According to PBEsol, ReW3O12 in Im-3m (remark: doubtful) has a density of states within about 0.4 eV of the Fermi energy of 0.127 states/eV per atom.

At the r2SCAN level, Y2NiPdAs2 in Pmc2_1 (-0.8% uniaxial strain along [010]) shows a density of states within about 0.4 eV of the Fermi energy of 0.365 states/eV per atom, an E(ε) − E(0) of 0.498 meV per atom and a stress along the uniaxial loading direction (positive for tension) of -1.148 GPa.

At the HSE03 level, HfTiPd6 in P4/mmm (remark: doubtful: the average over energy may be far from the value at the Fermi level itself, and can even change the other way) shows a density of states within about 0.4 eV of the Fermi energy of 0.474 states/eV per atom.

According to HSE06, AlTa2W8 in C2/m has a density of states within about 0.4 eV of the Fermi energy of 0.438 states/eV per atom.

At the r2SCAN level, In5C3P in P6_3mc shows a density of states within about 0.4 eV of the Fermi energy of 0.070 states/eV per atom.

According to r2SCAN+rVV10, In4Al2N5P in P3m1 has a density of states within about 0.4 eV of the Fermi energy of 0.074 states/eV per atom.

At the MS0 level, Pt3Pb3Se5Te in P3m1 shows a density of states within about 0.4 eV of the Fermi energy of 0.435 states/eV per atom.

At the PBEsol level, Ni6SiGe in R-3m (+0.5% uniaxial strain along [0001]) shows a density of states within about 0.4 eV of the Fermi energy of 0.657 states/eV per atom, an E(ε) − E(0) of 0.224 meV per atom and a stress along the uniaxial loading direction (positive for tension) of 1.639 GPa.

According to MS1, Sr2AgHgBi2 in P3m1 (+1.5% biaxial strain in the (0001) plane, other dimensions held) has a density of states within about 0.4 eV of the Fermi energy of 0.272 states/eV per atom.

At the PBEsol level, Al2BN2Sb in P3m1 shows a density of states within about 0.4 eV of the Fermi energy of 0.116 states/eV per atom.

According to PBEsol, Si5Ge6C in Pm (at 1.5 GPa) has a density of states within about 0.4 eV of the Fermi energy of 0.085 states/eV per atom.

At the PBEsol level, Fe5Ni6Al in Immm (+1.5% uniaxial strain along [001]) shows a density of states within about 0.4 eV of the Fermi energy of 0.797 states/eV per atom, a spin polarisation near the Fermi level of -34.95 %, a maximum spin magnetic moment on a single atom of 2.664 μB, an E(ε) − E(0) of 0.956 meV per atom and a stress along the uniaxial loading direction (positive for tension) of 2.017 GPa.

According to r2SCAN, Cu2CdGeS2Te2 in Ama2 (+1.6% biaxial strain in the (100) plane) has a density of states within about 0.4 eV of the Fermi energy of 0.131 states/eV per atom, an E(ε) − E(0) of 4.299 meV per atom and a half-trace of the in-plane stress tensor (compression negative) of 1.797 GPa.

At the BEEF-vdW level, CuGeP2 in Ama2 shows a density of states within about 0.4 eV of the Fermi energy of 0.333 states/eV per atom.

According to rMS-RPBEl, NbAl2Co in I4/mmm (spins alternating (110) planes) has a density of states within about 0.4 eV of the Fermi energy of 0.772 states/eV per atom and a maximum spin magnetic moment on a single atom of 1.614 μB.

According to r2SCAN+rVV10, ZrMo2SnSe8 in P2/m has a density of states within about 0.4 eV of the Fermi energy of 0.405 states/eV per atom.

According to HISS, MoAu5 in P2/m (+1.6% biaxial strain in the (001) plane) has a density of states within about 0.4 eV of the Fermi energy of 0.279 states/eV per atom and a maximum spin magnetic moment on a single atom of 2.991 μB.

According to r2SCAN, FeNi9Cu2 in P4/mmm (+2.4% uniaxial strain along [001]) has a density of states within about 0.4 eV of the Fermi energy of 0.901 states/eV per atom, a spin polarisation near the Fermi level of -64.98 %, a maximum spin magnetic moment on a single atom of 3.134 μB, an E(ε) − E(0) of 2.200 meV per atom and a stress along the uniaxial loading direction (positive for tension) of 3.164 GPa.

According to r2SCAN, LuIn3 in Pm-3m has a density of states within about 0.4 eV of the Fermi energy of 0.414 states/eV per atom, a shear modulus (VRH average) of 28.47 GPa, a modulus of elasticity (Hill average) of 74.05 GPa, a stiffness matrix element C11 of 98.56 GPa, a stiffness matrix element C12 of 43.53 GPa and a stiffness matrix element C44 of 29.12 GPa.

According to LDA, ZrNi2SiGe in I4mm has a density of states within about 0.4 eV of the Fermi energy of 0.627 states/eV per atom.

According to r2SCAN+SOC, MgY2Zn2Cd2 in P-1 has a density of states within about 0.4 eV of the Fermi energy of 0.546 states/eV per atom.

According to r2SCAN+rVV10, VCo3 in P6_3/mmc (-1% biaxial strain in the (10-10) plane) has a density of states within about 0.4 eV of the Fermi energy of 0.786 states/eV per atom, an E(ε) − E(0) of 3.892 meV per atom and a half-trace of the in-plane stress tensor (compression negative) of -6.139 GPa.

At the GFN1-xTB (tight binding) level, InB6N4As3 in Imm2 (-0.8% biaxial strain in the (010) plane) shows a density of states within about 0.4 eV of the Fermi energy of 0.072 states/eV per atom.

According to r2SCAN, HfCoGe in Pnma (+1.5% uniaxial strain along [010], other dimensions held) has a density of states within about 0.4 eV of the Fermi energy of 0.670 states/eV per atom, an E(ε) − E(0) of 2.976 meV per atom and a stress along the uniaxial loading direction (positive for tension) of 4.194 GPa.

At the PBEsol level, Hf9Ni11 in I4/m (at 4 GPa) shows a density of states within about 0.4 eV of the Fermi energy of 0.678 states/eV per atom.

At the r2SCAN+D3(BJ) level, Ti3VC2P2 in P-3m1 (+1.2% uniaxial strain along [0001]) shows a density of states within about 0.4 eV of the Fermi energy of 0.427 states/eV per atom, an E(ε) − E(0) of 1.778 meV per atom and a stress along the uniaxial loading direction (positive for tension) of 3.721 GPa.

At the r2SCAN level, La2CoGa8 in P4/mmm shows a density of states within about 0.4 eV of the Fermi energy of 0.379 states/eV per atom.

According to PBEsol, BaNb3O8 in P21/m has a density of states within about 0.4 eV of the Fermi energy of 0.242 states/eV per atom.

At the r2SCAN-L level, ScPd4ZnGa2 in P4/mmm (P4/mmm order with 100% unlike pairs) shows a density of states within about 0.4 eV of the Fermi energy of 0.472 states/eV per atom.

According to PBEsol, Al6VCrMn8 in I4/mmm (remark: doubtful) has a density of states within about 0.4 eV of the Fermi energy of 0.823 states/eV per atom, a spin polarisation near the Fermi level of -55.27 %, a shear modulus (VRH average) of 96.72 GPa, a modulus of elasticity (Hill average) of 247.0 GPa, a stiffness matrix element C11 of 319.6 GPa and a stiffness matrix element C12 of 101.4 GPa.

At the PBEsol level, Hf2Zr2RuRh3 in Pm (Amm2 order with 20% unlike pairs) shows a density of states within about 0.4 eV of the Fermi energy of 0.493 states/eV per atom and an E − E(Amm2 order, 40% unlike pairs) of 24.73 meV per atom.

At the LDA level, La2Cu2O5 in Pbam (+2.4% biaxial strain in the (001) plane, other dimensions held) shows a density of states within about 0.4 eV of the Fermi energy of 0.250 states/eV per atom.